We ran r2SCAN on InAlP2 (P-4m2) with Si on 6.25% of the Al sites (6.8×10²⁰ cm⁻³) (ordered alloy, periodic array of neutral dopants, at the undoped r2SCAN lattice, no spin-orbit coupling) (remark: not checked against measurements) and found that its energy of the conduction-band valley at fractional position 0.21 along the Γ→Z line relative to the conduction-band minimum, undoped host is 0.133 eV, its Δ energy of the conduction valley 0.21 of the way from Γ to Z above the CBM, doped vs. undoped is -0.040 eV, its separation of the R conduction valley above the conduction band edge in the pristine host is 0.264 eV and its change on doping in the energy of the conduction valley at R relative to the band edge is -0.010 eV. We ran LAK on r2SCAN geometries on Ge-doped InAlP2 (P-4m2, 1.4×10²¹ cm⁻³, 12.5% of In sites substituted) (atomically ordered alloy, neutral dopants on a regular lattice, r2SCAN cell of the dopant-free crystal, SOC off) (remark: not checked against measurements) and found that its energy of the conduction-band valley at fractional position 0.21 along the Γ→Z line relative to the conduction-band minimum, undoped host is 0.137 eV and its separation of the R conduction valley above the conduction band edge in the pristine host is 0.324 eV. We ran LAK on r2SCAN geometries on InAlP2 (space group P-4m2) in which Mg replaces 6.25% of the In atoms (6.8×10²⁰ cm⁻³) (atomically ordered alloy, neutral dopants on a regular lattice, r2SCAN cell of the dopant-free crystal, SOC off) (remark: not checked against measurements) and found that its energy of the conduction-band valley at fractional position 0.21 along the Γ→Z line relative to the conduction-band minimum, undoped host is 0.137 eV, its Δ energy of the conduction valley 0.21 of the way from Γ to Z above the CBM, doped vs. undoped is -0.011 eV, its separation of the R conduction valley above the conduction band edge in the pristine host is 0.323 eV and its change on doping in the energy of the conduction valley at R relative to the band edge is 0.018 eV. We ran r2SCAN on InAlP2 (P-4m2) with 3.12% of the P sites occupied by C (6.8×10²⁰ cm⁻³) (atomically ordered alloy, neutral dopants on a regular lattice, r2SCAN cell of the dopant-free crystal, SOC off) (remark: not checked against measurements) and found that its energy of the conduction-band valley at fractional position 0.21 along the Γ→Z line relative to the conduction-band minimum, undoped host is 0.134 eV, its Δ energy of the conduction valley 0.21 of the way from Γ to Z above the CBM, doped vs. undoped is -0.032 eV, its separation of the R conduction valley above the conduction band edge in the pristine host is 0.267 eV and its change on doping in the energy of the conduction valley at R relative to the band edge is -0.042 eV.